PBEsol predicts that the Y-Ir compound YIr₂ in P6₃/mmc has a density of states N(E) averaged over approximately EF ± 0.4 eV of 0.583 states/eV per atom.
PBEsol predicts that a neutral Ru vacancy (next to 8 Ru and 4 Ta) in Ta2Ru5Co in P4/mmm (32-atom cell) has a density of states N(E) averaged over approximately EF ± 0.4 eV of 1.112 states/eV per atom.